Calculated properties

We ran r2SCAN+rVV10 on tetragonal Sn3GeO8 [I-42m] (lattice fixed to that of Zr3GeO8) and found that its calculated smallest direct gap is 1.294 eV.
We ran LDA on CdSb [Pbca] (-0.75% biaxial strain in the (001) plane) and found that its energy relative to the unstrained cell is 1.055 meV/atom and its mean in-plane stress, positive in tension is -0.719 GPa.